Simulation summary

methylated a-SiO2 (SiOCH model) with 2.8 Si-CH3 and 1.4 OH per nm², reaction O-H* + TiBr4 → O-TiBr3* + HBr, 1.45 nm² slab cell, gas phase at 10 Pa
functional: transition-state theory on r2SCAN+rVV10
remark: not checked against measurements; one patch of a glass that a learned potential made; the slab may have a lower form
Arrhenius activation energy of the gaseous product's desorption step, 250 °C: 0.22 eV
log10 A (s⁻¹) for desorption of the gaseous product at 250 °C: 13.9
log10 k_des (k_des in s⁻¹) for the gaseous product at 250 °C: 11.8

amorphous Si3N4 with 4.3 NH2 and 4.3 NH per nm², reaction [C5H7O2]* + Ru(tmm)(CO)3 → [C5H7O2]Ru(tmm)(CO)2* + CO (Ru(tmm)(CO)3 = tricarbonyl(trimethylenemethane)ruthenium) at a full inhibitor layer of acetylacetone (enol) (bound by Hacac + NH2* → C5H7O2* + NH3; 3.4 per nm²), 1.16 nm² cell, gas at 10 Pa
functional: transition-state theory on r2SCAN+rVV10
remark: not checked against measurements; its edge-sharing tetrahedra may be unusually reactive; one patch of a glass that a learned potential made; the slab has a lower form; with estimated vibrations
Arrhenius activation energy of the gaseous product's desorption step, 250 °C: 0.12 eV
log10 A (s⁻¹) for desorption of the gaseous product at 250 °C: 13.6
log10 k_des (k_des in s⁻¹) for the gaseous product at 250 °C: 12.4